Calculated properties

Calculations on the zinc blende cadmium sulfide (1 1 0) surface (#216) (slab thickness = 10.3 Å) with CHGNet 0.3.0 (machine-learned potential) yield a surface energy γ of 0.23 J/m².